Calculated properties

## Y$_{2}$Pt$_{4}$Zn$_{3}$Ga (P-4m2)
r2SCAN meta-GGA results
field gradient Vzz (Y): 3.76 ×10²¹ V/m²
field gradient's asymmetry (Y): 0.03
field gradient Vzz (Ga): -2.53 ×10²¹ V/m²
field gradient's asymmetry (Ga): 0.00
quadrupole coupling size (Ga): 10.5 MHz
highest NQR line (Ga): 5.23 MHz

## Rb2MgBr4 (I4/mmm)
r²SCAN + SOC results
valence split off energy: 0.26 eV
valence spin splitting: 0.00 meV
valence spin splitting coefficient α: 0.00 eV Å
conduction spin splitting: 0.00 meV
conduction spin splitting coefficient α: 0.00 eV Å

## Sr$_{2}$AuSi (Amm2)
r2SCAN meta-GGA results
nearest neighbours (Au–Si): 2.51 Å
nearest neighbours (Sr–Si): 3.18 Å
nearest neighbours (Sr–Au): 3.19 Å

## Li4Cu2GaGe (P-4m2)
r2SCAN meta-GGA results
reflectance (450 nm): 29 %
reflectance (550 nm): 84 %
reflectance (633 nm): 89 %
reflectance (650 nm): 90 %

## Mg$_{3}$CoPd$_{2}$Sn$_{3}$ (P-62m)
r2SCAN meta-GGA results
elastic constant (C11): 167 GPa
elastic constant (C12): 74.7 GPa
elastic constant (C13): 66.1 GPa
elastic constant (C33): 106 GPa
elastic constant (C44): 40.3 GPa

## Li$_{5}$Pd$_{6}$Ge (Cmmm)
r2SCAN meta-GGA results
mean interband ε2 from 800 to 2500 nm: 42

## TiTa6W2 (C2/m)
r2SCAN meta-GGA results
permittivity at 633 nm (ε1): -2.2
permittivity at 633 nm (ε2): 15

## In$_{3}$O$_{4}$F (Cc)
r2SCAN meta-GGA results
energy of formation: -1.94 eV per atom